DFT results

Formula & Space group & Case & Theory & Remark & Result \\
\hline
InGaZnO4 & P2/m & W on In's site next to a vacancy of Zn, with its cations ordered, on the In site with 6 O neighbours at a mean 2.19 Å, net spin 1 μB at charge +2 and 0 μB at charge +1 & HISS & - & generalised configuration coordinate offset ΔQ between the +2 and +1 charge states 4.52 amu^½ Å; max. atomic displacement, +2/+1 0.33 Å \\
wurtzite GaN & P63mc & Fe on Ga's site next to In on Ga's site, net spin 4 μB at charge +1 and 5 μB at charge 0 & HSE06 & - & generalised configuration coordinate offset ΔQ between the +1 and 0 charge states 1.03 amu^½ Å; max. atomic displacement, +1/0 0.08 Å \\
rutile TiO₂ & P4₂/mnm & Pt atom occupying a Ti lattice site (PtTi), net spin 1 μB at charge +1 and 0 μB at charge 0 & r2SCAN & depends on the cell's size & generalised configuration coordinate offset ΔQ between the +1 and 0 charge states 1.75 amu^½ Å; max. atomic displacement, +1/0 0.09 Å \\
diamond cubic Si & Fd-3m & Sn–N complex (SnSi–NSi), net spin 1 μB at charge 0 and 0 μB at charge -1 & DD-r²SCAN & - & generalised configuration coordinate offset ΔQ between the 0 and -1 charge states 2.46 amu^½ Å; max. atomic displacement, 0/-1 0.29 Å \\